Simulation summary

We ran DFT-r2SCAN on Mo3ReSi8 in Pm and found that its net spin moment is 0.00 Bohr magnetons per atom. We ran r²SCAN+rVV10 on Sc2BiTe in Pbcm and found that its net spin moment is 0.00 Bohr magnetons per atom. When Nb₂WMo₂O₁₄ in No. 8 is calculated with r²SCAN+rVV10, the net spin moment is 0.00 Bohr magnetons per atom. When Ho₂ScRu₂Si₃ in No. 12 is calculated with DFT-r2SCAN (remark: 4f moments left out), the net spin moment is 0.00 Bohr magnetons per atom.